Computed values

r2SCAN molecular dynamics gives the recoil ejection of Si(OH) from the surface of Si₀.₅Ge₀.₅(100) with OH bound to the Si and H bound to the Ge of every dimer, alternately on either side of the row (7.605 eV of recoil energy imparted along the outward normal to the entire Si(OH) moiety, attached via 3 Si–Ge bonds with its Si lying 2.10 Å beneath the topmost atom, 1.22 nm² simulation cell, 0 K, single run) a maximum atomic displacement in the slab as the Si(OH) clears the surface of 1.37 Å.
harmonic transition-state theory on RPBE//rev-vdW-DF2 predicts that the reaction TiCpCl3* → TiCl3* + (Cp)* on Al-terminated γ-TiAl(110) precovered with 19.0 Ti per nm² (1.37 nm² cell) (remark: the surface itself rearranges; the layer rearranges into a lower form than its reference; an adsorbed state may be short-lived; it may split as it lands; the barrier may be far too high, as the path may not begin at the reactant's lowest pose; the path may rise further; only an estimate, as no saddle converged; may be too fast, as any rise to the separated fragments isn't counted) has a log10(k_f/s⁻¹) at 200 °C of 3.6, a log10(k_f/s⁻¹) at 300 °C of 5.2 and a log10(k_f/s⁻¹) at 400 °C of 6.3.
PBEsol on HSE06 geometries predicts that the (Si_Ga–Mn_Ga) defect complex in GaN (charge +1, spin 2, about Cs symmetry, nucleus: Ga with 4 N at 1.93 to 1.95 Å, 3.23 Å from the atom with the most spin, mean of 2 alike) has a ⁶⁹Ga quadrupole coupling constant of -2.54 MHz and a Voronoi spin population of the atom of 0.016 electrons.
r2SCAN+rVV10//rev-vdW-DF2 predicts that TaBr₅ on Si-terminated TaSi₂(101̄2) with 6.5 preadsorbed CH₃ per nm² (1.53 nm² surface supercell) (remark: the same calculation in rev-vdW-DF2 missed its lab check on clean surfaces; the surface itself rearranges) has an E_ads (negative if bound) of -0.93 eV.
ωB97X-D3(BJ) predicts that gaseous Cu(nacnac)(OH2) (name: aqua(N,N'-dimethyl-2,4-pentanediiminato)copper) has a shortest Cu–N bond length (central atom to ligand) of 1.923 Å, a longest Cu–N distance from the central atom to a ligand of 1.930 Å, a Cu–O separation of 2.153 Å, a ∠N–Cu–N of 108 deg, a minimum bond angle θ(N–Cu–O) of 124 deg and a largest nitrogen–copper–oxygen bond angle of 128 deg.
rev-vdW-DF2 gives the reaction WF6* + Zn* → WF5* + ZnF* on W(110) (remark: this method puts whole depositions too far uphill; an adsorbed state has a lower form, perhaps behind a barrier) a reaction energy with each species adsorbed separately of -1.72 eV.
rev-vdW-DF2 gives the band of the antisymmetric Mo-O stretch of O bonded to two Al and Mo (mixed with the skeletal bend at Al bonded to six O; one mode per cell) at the reacting site before the step O-H* + (O)2MoF4* → (O)3MoF3* + HF (earlier: MoF6 binds at O-H and loses F as HF, then the grafted group loses F as HF to another O-H) on hydroxylated α-Al₂O₃(0001) (15.3 bridging OH/nm²) (1.4 nm² supercell) (remark: such values missed their lab check in r2SCAN+rVV10; less sure, as it couples to atoms that were held) a harmonic vibrational frequency of 722 cm-1.
r2SCAN+rVV10 predicts that the reaction HF(g) → HF(surface, split or whole) on rearranged fluorinated (1̄11)-oriented monoclinic HfO₂ surface with F, after adsorption of 3.1 × 10¹⁴ HF molecules/cm² (surface unit cell of 1.31 nm²) (remark: not checked against measurements; a rebuilt layer, which a real surface needn't reach) has a mean energy change of the reaction on going from zero to this coverage of -1.38 eV and a mean energy of reaction for raising the coverage from 1.5 per nm² to this value of -1.40 eV.